- cubic TiNiRuGa in F-43m: r²SCAN saturation magnetization 0.18 T, DOS spin polarization at EF 20 %
- hexagonal La6ZnSb2 in P-62m: r²SCAN+rVV10 saturation magnetization 0.23 T, DOS spin polarization at EF 38 %
- Sc2Co5InB2 in P4/mbm: r²SCAN saturation magnetization 0.021 T, DOS spin polarization at EF -2 %
- orthorhombic In2CrPuO8 in Cmmm: r²SCAN+U saturation magnetization 0.31 T
- tetragonal Rb2CuCl4·2H2O in P4_2/mnm: r²SCAN+U saturation magnetization 0.050 T
- Y2CrMnSi2C in Cm: r²SCAN saturation magnetization 0.035 T, DOS spin polarization at EF -14 %
- triclinic Mn(SO4)F in P-1: r²SCAN+U saturation magnetization 0.54 T
- CrFeB2 in Amm2: r²SCAN saturation magnetization 1.00 T, DOS spin polarization at EF -21 %
- rhombohedral TlPu3Br8 in R-3m: r²SCAN+U saturation magnetization 0.38 T, DOS spin polarization at EF 100 %
- rhombohedral FePd2Ag in R-3m: r²SCAN saturation magnetization 0.72 T, DOS spin polarization at EF -50 %
- NiRhIr2 in C2/m: r²SCAN saturation magnetization 0.27 T, DOS spin polarization at EF -27 %
- Rb4Cu3Cl10 in I4/mmm: r²SCAN+rVV10 saturation magnetization 0.026 T, DOS spin polarization at EF -22 %